## O/Ru(10-10) with 17.4 O atoms nm⁻² adsorbed on the originally clean surface, surface area of 0.92 nm² per cell
r²SCAN+rVV10 results
remark: a rebuilt layer, which a real surface needn't reach; from a provisional projection; r2SCAN+rVV10's magnetism here may be an artefact
initial (pre-modification) average ICOHP of the surviving Ru–Ru back bonds of a lifted surface Ru that gains 4 O from the added atoms: -1.76 eV
ICOHP averaged over the remaining back bonds to Ru after the modification step, for a lifted surface Ru bonded to 4 of the added O atoms: -1.45 eV

## initially clean RuAl(110) after adsorption of 8.0 O atoms per nm², surface area of 1.00 nm² per cell
r²SCAN+rVV10 results
remark: a rebuilt layer, which a real surface needn't reach; from a provisional projection; r2SCAN+rVV10's magnetism here may be an artefact
average Al-Ru back-bond ICOHP before surface modification (bonds that stay intact, surface Al that receives 2 added O): -1.80 eV
average Al-Ru back-bond ICOHP after surface modification (unbroken bonds, surface Al with 2 added O): -1.66 eV